DFT results

Q: What does GAM give for a (010)-oriented ordered PbCdS$_{1.5}$Te$_{0.5}$ surface [#8] (6.1 Å film)?
A: The valence band maximum below the vacuum level is 5.01 eV.

Q: What does HSE give for a (110)-oriented K$_{2}$PuCl$_{6}$ surface [#12] (5.9 Å film)?
A: The valence band maximum below the vacuum level is 8.28 eV.

Task: estimate the GGA-PBEsol result for a (010)-oriented Rb$_{2}$SrSn$_{2}$Se$_{4}$ surface [#12] (4.2 Å film).
Answer: valence band maximum below the vacuum level 4.51 eV

Task: estimate the PBEsol+D3(BJ) result for a (010)-oriented ordered In$_{0.2}$Ga$_{0.8}$P$_{0.2}$As$_{0.8}$ surface [#44] (8.1 Å film).
Answer: valence band maximum below the vacuum level 4.90 eV

Task: estimate the r²SCAN result for a (010)-oriented BiTaO$_{4}$ surface [#8] (3.9 Å film).
Answer: valence band maximum below the vacuum level 6.99 eV

Q: What does vdW-DF3-opt1 give for a (100) film of Pb4CdTe5 (about 8 Å thick ({322} on the underlying cubic axes))?
A: The valence band maximum below the vacuum level is 4.75 eV.

Q: What does GGA-PBEsol give for a (11$\bar{2}$0)-oriented ZnAlAsS surface [#160] (3.9 Å film)?
A: The valence band maximum below the vacuum level is 5.93 eV.

Task: estimate the vdW-DF3-opt2 result for substitutional Al on the B site (AlB) in a sheet of BSe (1 in 32).
Answer: valence band maximum below the vacuum level 5.85 eV

Task: estimate the HISS result for a (010)-oriented Ba$_{2}$Se$_{3}$ surface [#2] (4.9 Å film).
Answer: valence band maximum below the vacuum level 4.76 eV

Task: estimate the GGA-PBEsol result for a (001)-oriented IrBiSe surface [#198] (6.3 Å film).
Answer: valence band maximum below the vacuum level 4.57 eV

Task: estimate the HSE06+D3 result for a 2D form of P$_{2}$S$_{3}$ [#31] (3 layers).
Answer: valence band maximum below the vacuum level 6.70 eV

Task: estimate the r2SCAN+D4 result for a (110)-oriented Cd$_{2}$OSe surface [#122] (7.9 Å film).
Answer: valence band maximum below the vacuum level 5.81 eV